r2SCAN+rVV10 predicts that tetragonal Sr2Pd4ZnP3 [P-4m2] has a density of states within about 0.4 eV of the Fermi energy of 0.442 states/eV per atom.

r2SCAN-L predicts that V_Nb⁰ in trigonal Ba3Nb2TiO9 [P-3m1] (30-atom cell) has a density of states within about 0.4 eV of the Fermi energy of 0.502 states/eV per atom.

DFT (r2SCAN) predicts that Pt_Ta⁰ in tetragonal TaVPt6 [P4/mmm] (32-atom cell) has a density of states within about 0.4 eV of the Fermi energy of 0.673 states/eV per atom, a spin polarization near EF of 40.48 %, a total spin magnetic moment of the cell of 5.763 μB and a largest on-site spin moment of 1.929 μB.

rVV10 gives Ag_Sb (3-fold site) in monoclinic Sb2AsS2 [C2/m] (1 in 12) a density of states within about 0.4 eV of the Fermi energy of 0.163 states/eV per atom.

SCAN gives PdNi2Ge2Si [P4mm] a density of states within about 0.4 eV of the Fermi energy of 0.436 states/eV per atom.

r2SCAN+SOC gives Sb_P (8-fold site) in triclinic La2Cu2P3 [P-1] (1 in 12) a density of states within about 0.4 eV of the Fermi energy of 0.118 states/eV per atom.

DFT (r2SCAN) gives V_Au⁰ in tetragonal YRhAu2 [P4/mmm] (32-atom cell) a density of states within about 0.4 eV of the Fermi energy of 0.172 states/eV per atom.

HSE12s predicts that a neutral Cu-on-Sc antisite in ScCu4ZnAl2 [P4/mmm] (32-atom cell) has a density of states within about 0.4 eV of the Fermi energy of 0.266 states/eV per atom.

DFT (r2SCAN) predicts that Ru_Ir (site 2 of 3) in orthorhombic Y2FeIr4P3 [C222] (1 in 12) has a density of states within about 0.4 eV of the Fermi energy of 0.300 states/eV per atom, a spin polarization near EF of -5.89 %, a total spin magnetic moment of the cell of 7.621 μB and a largest on-site spin moment of 2.753 μB.

DFT (LDA) predicts that Hf_Ta (site 3 of 3) in trigonal Ta5Mo4 [P-3m1] (1 in 20) has a density of states within about 0.4 eV of the Fermi energy of 0.818 states/eV per atom.

DFT (r2SCAN) predicts that Hg_Al in tetragonal MgAg6Al [P4/mmm] (1 in 4) has a density of states within about 0.4 eV of the Fermi energy of 0.274 states/eV per atom.

HSE03 predicts that TaRuCu2Pt2 [Imm2] has a density of states within about 0.4 eV of the Fermi energy of 0.594 states/eV per atom.

DFT (PBEsol) gives Pb_Ta in tetragonal TaMo2CrN2 [P4mm] (1 in 4) a density of states within about 0.4 eV of the Fermi energy of 0.520 states/eV per atom, a spin polarization near EF of 12.04 %, a total spin magnetic moment of the cell of 7.344 μB and a largest on-site spin moment of 1.888 μB.

DFT (PBEsol) predicts that Y2AuIn8 [P4/mmm] has a density of states within about 0.4 eV of the Fermi energy of 0.412 states/eV per atom.

hybrid DFT (HSE06) predicts that MgCo6AsP3 [P-6m2] has a density of states within about 0.4 eV of the Fermi energy of 0.403 states/eV per atom.

DFT (LDA) predicts that trigonal W2Mo4C5Si [P3m1] has a density of states within about 0.4 eV of the Fermi energy of 0.347 states/eV per atom.

DFT (r2SCAN) gives cubic VPt3 [Pm-3m] a density of states within about 0.4 eV of the Fermi energy of 0.871 states/eV per atom, a spin polarization near EF of 62.06 % and a largest on-site spin moment of 1.718 μB. When VPt3 (phase not stated) is measured, the ordered moment is 1 μB (for V, 1.7 K, atomically ordered).

DFT (PBEsol) gives Zn_Mg (site 3 of 5) in hexagonal Mg15Sc [P-6m2] (1 in 45) a density of states within about 0.4 eV of the Fermi energy of 0.494 states/eV per atom.

MS-PBEl gives Hf9TiIn2 [P4/mmm] a density of states within about 0.4 eV of the Fermi energy of 1.026 states/eV per atom.

SG4 predicts that Sc substituting for Cu in Pt2CuAl [P4/mmm] (1 in 8) has a density of states within about 0.4 eV of the Fermi energy of 0.260 states/eV per atom.

hybrid DFT (HSE06) gives Fe_V in A15 V3Co (1 in 24) (remark: doubtful: the average over energy may be far from the value at the Fermi level itself, and can even change the other way) a density of states within about 0.4 eV of the Fermi energy of 0.579 states/eV per atom.

hybrid DFT (HSE06) gives Pd_Ni (next to 6 Ni and 6 Pt) in orthorhombic NiPt [Pmc21] (1 in 12) a density of states within about 0.4 eV of the Fermi energy of 0.354 states/eV per atom, a spin polarization near EF of -28.40 %, a total spin magnetic moment of the cell of 17.35 μB and a largest on-site spin moment of 1.391 μB.

optB88-vdW predicts that Rh substituting for Ir in L12 TaIr3 [Pm-3m] (1 in 24) has a density of states within about 0.4 eV of the Fermi energy of 0.414 states/eV per atom.

rVV10 predicts that monoclinic Ge2Te [P21/m] has a density of states within about 0.4 eV of the Fermi energy of 0.209 states/eV per atom, a GH of 18.38 GPa, a modulus of elasticity (Hill average) of 47.18 GPa and a Poisson's ratio (Hill) of 0.284.